DFT results

formula & space group & case & method & remark & result \\
\hline
Y2H2BrI3 & P3m1 & neutral vacancy on the H sublattice (V_{H}) (site 1 of 2), pure-element reservoirs, 32-atom supercell & r2SCAN-L & doubtful: it includes the strain energy of another functional's geometry & formation energy 1.03 eV \\
SrAuP & Cmc21 & - & HSE12s & - & theoretical band gap 0.57 eV \\
Sc4FeGa & C2/c & (110)-oriented surface, 12.5 Å thick film & hybrid DFT (HSE06) & - & theoretical band gap 0.00 eV \\
pyrite-type MgTe2 & Pa-3 & (110) surface, 7.4 Å film & revTPSS & doubtful: it includes the strain energy of another functional's geometry & surface energy 0.51 J/m² \\
WIrO4 & Cmmm & (010)-oriented surface, 13.4 Å thick film & DFT (r2SCAN) & - & mean distance to the nearest neighbour 1.961 Å; distance between the film's outermost nuclei 12.51 Å; shortest distance between two atoms 1.910 Å \\
CaMgGe & Pnma & (001)-oriented surface, 12.4 Å thick film & hybrid DFT (HSE06) & - & theoretical smallest direct gap 0.341 eV \\
Zr4AlAs & P4/mcc & (101)-oriented surface, 4.2 Å thick film & HISS & - & theoretical band gap 0.00 eV \\
RbKCl2F12 & R-3 & - & mBEEF & doubtful: it includes the strain energy of another functional's geometry & formation energy -1.27 eV per atom \\